Simulation summary

According to HSE06 hybrid DFT, neutral V_Pt (site 1 of 4) in TaPt9Cu2 (space group P4/mmm) (24-site supercell) has a density of electronic states g(E) within roughly 0.4 eV on either side of the Fermi level of 0.658 states/eV per atom. According to HSE06 hybrid DFT, the La3Cu4P4O2 (101) surface (space group I4/mmm) (film thickness 11.8 Å) (remark: doubtful: it includes the strain energy of another functional's geometry) has a γ_surf of 1.09 J m⁻². At the DFT (PBEsol) level, a neutral Ca vacancy in Ca2HfIr3 (space group P63/mmc) (36-atom cell) shows a density of electronic states g(E) within roughly 0.4 eV on either side of the Fermi level of 0.630 states/eV per atom. At the optPBE-vdW level, the NbRh (010) surface (space group P21/m) (film thickness 6.8 Å) shows a WF of 4.73 eV. At the r2SCAN+D4 level, neutral V_B in MgB2F8 (space group C2/m) (33-site supercell) shows a total magnetic moment per cell of 1 μB and a maximum atom-resolved spin moment of 0.501 μB. At the B1WC level, Te_Br in Li5NBr2 (space group Immm) (1 out of 8) shows a calculated maximum gap around the Fermi energy of 2.229 eV, a calculated E_gap (HOMO-LUMO) of 0.566 eV, a total magnetic moment per cell of 1 μB and a maximum atom-resolved spin moment of 0.232 μB. According to r2SCAN meta-GGA, Pb3Zr2TiO9 (space group P3m1) has a unit cell dimension a of 5.788 angstrom and a unit-cell parameter c of 7.202 angstrom. At the r2SCAN meta-GGA level, the Pt2AuAg8 (001) surface (space group C2/m) (film thickness 12.2 Å) shows a WF of 4.44 eV. According to r2SCAN+rVV10, neutral V_Ga (2-fold site) in CrGa3 (space group P42/mnm) (32-site supercell, μ_Ga at the Ga-rich limit) (remark: doubtful) has a ΔE_f of 2.04 eV. At the r2SCAN+D3(BJ)-ATM level, Te_Se in TiSe (space group P-6m2) (1 out of 18) shows a density of electronic states g(E) within roughly 0.4 eV on either side of the Fermi level of 0.322 states/eV per atom. At the MS-PBEl level, Sr3SbO6 (space group R-3) shows a density of electronic states g(E) within roughly 0.4 eV on either side of the Fermi level of 0.850 states/eV per atom. At the HSEsol level, the Pd5Au4Ag2 (010) surface (space group P-1) (film thickness 14.5 Å) shows a calculated bandgap of 0.00 eV. According to r2SCAN+SOC, the TaWMoSi6 (110) surface (space group I4mm) (film thickness 4.5 Å) has a density of electronic states g(E) within roughly 0.2 eV on either side of the Fermi level of 0.618 states/eV per atom. At the r2SCAN+rVV10 level, the Heusler NbNi2Sn (110) surface (film thickness 10.8 Å) shows a density of electronic states g(E) within roughly 0.2 eV on either side of the Fermi level of 0.526 states/eV per atom. At the r2SCAN meta-GGA level, the Ga2Al2NP3 (11-20) surface (space group R3m) (film thickness 3.7 Å) shows a calculated bandgap of 2.64 eV. According to MACE-MPA-0 (machine-learned potential), MgMnRhPt (space group F-43m) has a K_0 of 155 GPa. According to r2SCAN meta-GGA, BaInAlTe4 (space group P4/nbm) has a m_h* (harmonic average over directions) of 0.758 m_0. According to HSE06 hybrid DFT, the (110) surface of PdAu2Sn4 (space group C2/m) (7.8 Å film) (remark: doubtful: it includes the strain energy of another functional's geometry) has a γ_surf of 0.68 J m⁻². At the HISS level, the Ga2PSb (010) surface (space group C2/m) (film thickness 5.5 Å) (remark: doubtful: it includes the strain energy of another functional's geometry) shows a γ_surf of 0.63 J m⁻². At the HISS level, the Bi2AsSe (11-20) surface (space group R-3m) (film thickness 10.2 Å) shows a density of electronic states g(E) within roughly 0.2 eV on either side of the Fermi level of 0.164 states/eV per atom. According to HSEsol, the (110) surface of ScZrRh2 (space group Fm-3m) (11.4 Å film) has a calculated bandgap of 0.00 eV. According to HSE06 hybrid DFT, neutral V_Te (4-fold site) in Sc4SbTe4 (space group C2/m) (27-atom supercell, elemental reference states) (remark: doubtful: it includes the strain energy of another functional's geometry) has a ΔE_f of 3.86 eV. According to DFT (PBEsol), K8CaSe9 (space group P1) (closely spaced impurity pair) (remark: doubtful) has an energy change ΔE on forming the pair from isolated defects of 0.049 eV. According to HSE06 hybrid DFT, neutral W_Ta (next to 12 Co, 3 Ta and 1 W) in Ta2NbWCo8 (space group P3m1) (36-site supercell) (remark: doubtful: the cells may be in different spin or electronic states, so their differences needn't come from the stated change) has a density of electronic states g(E) within roughly 0.4 eV on either side of the Fermi level of 0.493 states/eV per atom, a spin polarisation in the vicinity of the Fermi level of -4.74 %, a total magnetic moment per cell of 54.91 μB and a maximum atom-resolved spin moment of 2.235 μB. At the BLYP level, the (001) surface of RbReO4 (space group I41/a) (16.2 Å film) shows an E_vac − E_VBM of 7.42 eV. According to HSE06 hybrid DFT, the (110) surface of Cs2MnCl6 (space group Fm-3m) (14.3 Å film) has an average nearest-neighbor distance of 2.575 angstrom, a film thickness (nucleus to nucleus) of 14.11 angstrom and a minimum interatomic distance of 2.258 angstrom. At the DFT (PBEsol) level, a neutral Hf vacancy in HfVMn4 (space group F-43m) (24-atom cell) shows a density of electronic states g(E) within roughly 0.4 eV on either side of the Fermi level of 1.358 states/eV per atom, a total magnetic moment per cell of 0.000 μB and a maximum atom-resolved spin moment of 0.000 μB. At the HSE12s level, Zr2Ni2Au (space group P4/mbm) shows a density of electronic states g(E) within roughly 0.2 eV on either side of the Fermi level of 0.400 states/eV per atom. At the DFT (PBEsol) level, the MnFe5Ni4 (110) surface (space group P4mm) (film thickness 6.9 Å) shows a WF of 4.61 eV. At the DFT (PBEsol) level, S_O (site 1 of 2) in BaRh4O8 (space group R-3m) (1 out of 16) shows a substitutional energy of 0.89 eV. According to HSE06 hybrid DFT, CuTa2Sb3 (space group P-4m2) has a calculated bandgap of 0.00 eV. At the MS-B86bl level, Ag_In in Mg7In (space group C2/m) (1 out of 4) (remark: doubtful: it includes the strain energy of another functional's geometry) shows a substitutional energy of 0.10 eV.